Simulation summary

According to DFT-HSE06, an In dangling bond (backed by two As and one O) near the interface of HfO2 on In-terminated InAs(001) (0.3 Å into the InAs from interface 1, the upper cation-terminated (001) face of InAs against HfO2, total charge +1, reaction: In-H + H on an anion → bare In + H2) (remark: one path at one site in one model; an end point may not be fully relaxed; not checked against measurements) has an energy of the initial state relative to the neutral dangling bond alone, H2 in the gas and a hole at the valence edge of InAs of -1.51 eV and an energy of the transition state relative to the neutral dangling bond alone, H2 in the gas and a hole at the valence edge of InAs of -0.69 eV.